{"compound": "3C-SiC", "space_group": "F-43m", "system": "Mn on C's site", "method": "hybrid DFT (HSE06)", "closest manganese–carbon distance, charge state +2 [Å]": 2.07, "distance of the Mn atom from the lattice site, charge +2 [Å]": 1.46, "closest manganese–silicon distance, charge state +1 [Å]": 2.15, "distance of the Mn atom from the lattice site, charge +1 [Å]": 1.07, "closest manganese–silicon distance, charge state 0 [Å]": 2.10, "distance of the Mn atom from the lattice site, charge 0 [Å]": 1.13}